Compound	System	Theory	Remark	Molecular ΔE_ads (negative for binding) [eV]
amorphous SiO2 with 4.1 OH per nm²	(ethylcyclopentadienyl)(pyrrolyl)ruthenium adsorbed on a full inhibitor layer of bis(dimethylamino)dimethylsilane (bound by SiMe2(NMe2)2 + H* → SiC4H12N* + C2H7N; 2.1 per nm²), 1.45 nm² cell	r2SCAN+rVV10	not checked against measurements; one patch of a glass that a learned potential made; the slab has a lower form	-0.68